Computed values

| Compound | Symmetry | Functional | Calculated band-gap energy [eV] | experiment |
|---|---|---|---|---|
| orthorhombic magnesium chloride | Pbcn | HSE | 6.17 | MgCl2 (R-3m): band gap = 9.2 eV |